{"compound": "non-crystalline Ga-Zn oxide of metal composition Ga:Zn = 5:1", "system": "Ga atom (bonded to 5 O; 3.93 Å from the defect) at an O vacancy (charge 0; the missing O was bonded to 3 Ga; nearest metals Ga at 1.4 Å, Ga at 1.5 Å, Ga at 2.1 Å, Ga at 3.2 Å and Ga at 3.3 Å)", "method": "DFT-r2SCAN", "remark": "not checked against measurements; a learned potential made the glass; with the core hole its sign may differ", "initial-state Ga 1s binding-energy shift (relative to its element's mean in the defect-free film) [eV]": -0.08, "initial-state Ga 1s binding-energy shift (relative to the same atom without the defect) [eV]": 0.07}
{"compound": "gas-phase reaction Pd(PF3)3 → Pd(PF3)2 + PF3", "method": "ωB97M-V//PBE0-D3(BJ)", "remark": "not checked against measurements", "bond dissociation enthalpy at 298 K [kJ/mol]": 91.6, "Gibbs energy of reaction at 298 K and 1 bar [kJ/mol]": 48, "Gibbs energy of reaction at 500 K and 1 bar [kJ/mol]": 15, "Gibbs energy of reaction at 700 K and 1 bar [kJ/mol]": -17}